Calculated properties

formula	symmetry	system	functional	remark	result
CuLi₅O₄	C2/m	-	DFT (PBEsol)	-	cell volume per atom 9.4 A^3/atom
Al₂BP₂As(112̄0) surface	P3m1	t_film = 5.5 Å	HSE06 hybrid DFT	doubtful: it includes the strain energy of another functional's geometry	surface energy per unit area 0.97 J/m²
InGaSTe	Pm	neutral Ga-on-In antisite (next to 1 In and 3 S), 32-atom cell	r2SCAN meta-GGA	-	computed maximum gap around the Fermi energy 1.158 eV; computed HOMO-LUMO gap 1.158 eV
alpha-ThSi2-type lanthanum digermanide	-	Al_{Ge}, 1-in-20 replacement	r2SCAN meta-GGA	-	cell parameter a 4.346 Å; length of lattice vector c 15.31 Å; mean distance between the dopant and its 3 nearest neighbours 2.469 Å; change in cell volume per atom -0.153 %